Simulation summary

Formula; Space group; Case; Functional; Result
monoclinic Cs₂Co₂O₃(O₂); P2₁/c; -; r2SCAN+U; net magnetic moment 0.00 μB per atom
orthorhombic Rb₄BaAs₂; Pnma; -; r2SCAN+rVV10; volume 42.2 Å³ per atom
triclinic NaF₂; P1̄; -; r2SCAN+rVV10; net magnetic moment 0.00 μB per atom
triclinic Mn₂(BO₃)(CO₃); P1̄; -; DFT-r2SCAN; "density 3.95 g/cm³; cohesive energy 5.76 eV/atom"
alpha-LiAlGeO₄; -; start: r²SCAN; G0W0 from r2SCAN; "least direct gap by G0W0 from r2SCAN 7.47 eV; excess of the least direct gap over the band gap by G0W0 from r2SCAN 0.02 eV"
rhombohedral FeNiSi₄; R3̄m; spin polarization neglected; DFT-PBE; "density 4.80 g/cm³; cohesive energy 5.02 eV/atom; states at Fermi level 0.44 per eV per atom"
trigonal Nb₂CH; P3m1; -; DFT-r2SCAN; bulk modulus 220 GPa
Pb2CrOsO6; R-3; -; r2SCAN+rVV10; "largest atomic moment 2.25 μB; magnetisation 0.00 T; lead of parallel spins over the best other order -229 meV per magnetic atom"